Q: What does r2SCAN give for WNiPt<sub>3</sub> (C2/c)?
A: The absorption cross section per unit volume of a small sphere in water from 400 to 700 nm is 7.7 μm²/μm³ and the absorption cross section per unit volume of a small sphere in water from 700 to 1350 nm is 3.0 μm²/μm³.

Task: estimate the r2SCAN result for Sr3InAlSn2 (Imm2).
Answer: absorption cross section per unit volume of a small sphere in water from 400 to 700 nm 12 μm²/μm³ and absorption cross section per unit volume of a small sphere in water from 700 to 1350 nm 4.1 μm²/μm³

Q: What does r2SCAN+rVV10 give for Ag<sub>2</sub>InSnTe<sub>4</sub> (I-42m)?
A: The absorption cross section per unit volume of a small sphere in water from 400 to 700 nm is 6.9 μm²/μm³ and the absorption cross section per unit volume of a small sphere in water from 700 to 1350 nm is 6.5 μm²/μm³.

Q: What does r2SCAN give for NiAuIn<sub>4</sub> (P4/mmm)?
A: The absorption cross section per unit volume of a small sphere in water from 400 to 700 nm is 11 μm²/μm³ and the absorption cross section per unit volume of a small sphere in water from 700 to 1350 nm is 5.4 μm²/μm³.

Q: What does r2SCAN give for Sr2Ni3PdGe4 (P-4m2)?
A: The absorption cross section per unit volume of a small sphere in water from 400 to 700 nm is 30 μm²/μm³ and the absorption cross section per unit volume of a small sphere in water from 700 to 1350 nm is 5.2 μm²/μm³.

Q: What does r2SCAN give for MgNi<sub>2</sub>PdN (P4/mmm)?
A: The absorption cross section per unit volume of a small sphere in water from 400 to 700 nm is 17 μm²/μm³ and the absorption cross section per unit volume of a small sphere in water from 700 to 1350 nm is 5.6 μm²/μm³.

Task: estimate the r2SCAN result for Ba<sub>2</sub>LuReO<sub>6</sub> (Fm-3m).
Answer: absorption cross section per unit volume of a small sphere in water from 400 to 700 nm 0.37 μm²/μm³ and absorption cross section per unit volume of a small sphere in water from 700 to 1350 nm 8.9 μm²/μm³

Task: estimate the r2SCAN result for La<sub>2</sub>NCl (R-3m).
Answer: absorption cross section per unit volume of a small sphere in water from 400 to 700 nm 37 μm²/μm³ and absorption cross section per unit volume of a small sphere in water from 700 to 1350 nm 6.5 μm²/μm³